At the PET-OMat-S (machine-learned potential) level, NbCoNi2Si5 (Imm2, orthorhombic) shows a Hill-averaged shear modulus GH of 51.76 GPa, a VRH-averaged elastic modulus E of 139.6 GPa, a Poisson's ratio νH in the Hill approximation of 0.348, a longitudinal sound speed in the polycrystalline material of 6.402 km s⁻¹, a shear sound speed (polycrystalline) of 3.091 km s⁻¹ and a Debye characteristic temperature from elastic data of 429.7 K.
According to r2SCAN+rVV10, B11 TiAu (P4/nmm, tetragonal) ((110) plane strained biaxially by -3%) has a reflectance at 589 nm of 53.90 %, an index of refraction n for 589 nm light of 3.667, an imaginary part of the refractive index at 589 nm of 3.168, an index of refraction n for 193 nm light of 1.524 and an imaginary part of the refractive index at 193 nm of 2.524.